DFT results

Ti2CN [I41/amd], interstitial Cl, Cl takes a site of C and pushes that atom out, under 1 bar of Cl2, if no compound forms; PBEsol on rescaled r2SCAN geometries (remark: not checked against measurements; the lowest interstitial has a host atom off its site, which may take a high barrier to reach; in the undisturbed crystal it would dissolve less, bind to vacancies much more strongly and perhaps move faster; the small cell strains the interstitial, raising its energy); log10 of the solubility in Cl atoms per host atom (100 °C) -86.1; log10 of the solubility in Cl atoms per host atom (400 °C) -49.8; log10 of the solubility in Cl atoms per host atom (800 °C) -32.9
ZrSi$_2$ [Cmcm], interstitial Cl atom, Cl takes a site of Si and pushes that atom out, under 1 bar of Cl2, if no compound forms; r2SCAN+rVV10 on rescaled r2SCAN geometries (remark: not checked against measurements); log10 of the solubility in Cl atoms per host atom (100 °C) -54.8; log10 of the solubility in Cl atoms per host atom (400 °C) -32.3; log10 of the solubility in Cl atoms per host atom (800 °C) -21.7
Ti [P63/mmc], interstitial Cl, under 1 bar of Cl2, if no compound forms; PBEsol on rescaled r2SCAN geometries (remark: not checked against measurements; beyond the dilute limit, so only a formal value); log10 of the solubility in Cl atoms per host atom (100 °C) 4.3; log10 of the solubility in Cl atoms per host atom (400 °C) 0.2; log10 of the solubility in Cl atoms per host atom (800 °C) -1.7
Ni$_3$Si [Pm-3m], interstitial Cl atom, under 1 bar each of HCl and H2, if no compound forms; r2SCAN+rVV10 on rescaled r2SCAN geometries (remark: not checked against measurements; the small cell strains the interstitial, raising its energy); log10 of the solubility in Cl atoms per host atom (100 °C) -106.0; log10 of the solubility in Cl atoms per host atom (400 °C) -60.7; log10 of the solubility in Cl atoms per host atom (800 °C) -39.5
Nb [Im-3m], one chlorine atom captured by a single vacancy, vacancies in equilibrium, under 1 bar of Cl2, if no compound forms; r2SCAN (remark: not checked against measurements); log10 of the solubility in Cl atoms per host atom (100 °C) -16.0; log10 of the solubility in Cl atoms per host atom (400 °C) -10.4; log10 of the solubility in Cl atoms per host atom (800 °C) -7.7
Ta$_2$C [P-3m1], interstitial Cl atom, Cl takes a site of C and pushes that atom out, under 1 bar of Cl2, if no compound forms; RPBE on rescaled r2SCAN geometries (remark: not checked against measurements; the lowest interstitial has a host atom off its site, which may take a high barrier to reach; in the undisturbed crystal it would dissolve less, bind to vacancies more strongly and perhaps move faster); log10 of the solubility in Cl atoms per host atom (100 °C) -70.1; log10 of the solubility in Cl atoms per host atom (400 °C) -40.8; log10 of the solubility in Cl atoms per host atom (800 °C) -27.1